Computed values

Task: estimate the r2SCAN shifted to the HSE06 gap result for monoclinic KPuP2S7 (P2_1/c, no. 14).
Answer: n (λ = 589 nm, E at 5° to a) 2.10, RI at 589 nm (along b) 2.14 and n (λ = 589 nm, E nearly ⊥ ab) 2.19

Task: estimate the r2SCAN+U shifted to the HSE06 gap result for trigonal AcMnAsO6 (P312, no. 149).
Answer: no(589 nm) 2.14 and refractive index at 589 nm for light polarized along c 2.04

Task: estimate the r2SCAN+rVV10 shifted to the HSE06 gap result for La2SeS2 (Immm).
Answer: index of refraction for a-polarized light (589 nm) 2.51, RI at 589 nm (along b) 2.38 and refractive index at 589 nm for light polarized along c 2.41

Task: estimate the r2SCAN shifted to the HSE06 gap result for rhombohedral CsPb2PuO6 (R3, no. 146).
Answer: no(589 nm) 2.49 and refractive index at 589 nm for light polarized along c 2.29

Q: What does r2SCAN+U shifted to the HSE06 gap give for orthorhombic iron vanadate (Imma, no. 74)?
A: The index of refraction for a-polarized light (589 nm) is 2.74, the RI at 589 nm (along b) is 2.82 and the refractive index at 589 nm for light polarized along c is 2.38.

Task: estimate the r2SCAN+U+rVV10 shifted to the HSE06 gap result for trigonal CsInVCl6 (P312, no. 149).
Answer: no(589 nm) 1.76 and refractive index at 589 nm for light polarized along c 1.71

Q: What does r2SCAN+U shifted to the HSE06 gap give for Li3Co(CO3)(PO4) (P21/m)?
A: The RI at 589 nm (along b) is 1.60, the n (λ = 589 nm, E at 28° to a) is 1.66 and the refractive index at 21° from [001] at a wavelength of 589 nm is 1.69.

Task: estimate the r2SCAN+rVV10 shifted to the HSE06 gap result for monoclinic C9H11NO5S (P2_1, no. 4).
Answer: RI at 589 nm (along b) 1.65, refractive index at 589 nm for light polarized almost perpendicular to the bc plane 1.71 and refractive index at 9° from [001] at a wavelength of 589 nm 1.78